compound & space group & system & theory & theoretical lowest direct band-gap energy E$_{dir}$ [eV] \\
\hline
ordered Mg$_{0.25}$Cd$_{0.125}$Zn$_{0.625}$O & No. 8 & +0.5% (001) biaxial strain & LAK & 1.525 \\
La$_{2}$O$_{6}$RuTi & No. 225 & - & DFT-PBEsol & 1.006 \\